{"compound": "WGeSi", "space_group": "I4mm, #107", "system": "(110) surface plane, film thickness 9.2 Å", "method": "DFT (PBE)", "remark": "doubtful: it includes the strain energy of another functional's geometry", "γ_surf [J/m^2]": 1.92}
{"compound": "SnGeO4", "space_group": "P-421m", "system": "(100) surface, 9.2 Å film", "method": "revTPSS", "remark": "doubtful: it includes the strain energy of another functional's geometry", "γ_surf [J/m^2]": 1.11}
{"compound": "GeSiO₄", "space_group": "Cmmm, #65", "system": "(010) surface plane, film thickness 6.1 Å", "method": "DFT (LDA)", "remark": "doubtful: it includes the strain energy of another functional's geometry", "γ_surf [J/m^2]": 1.28}
{"compound": "fluorite-type Al₂Pt", "system": "(111) surface plane, film thickness 13.6 Å", "method": "PW91", "remark": "doubtful: it includes the strain energy of another functional's geometry", "γ_surf [J/m^2]": 1.18}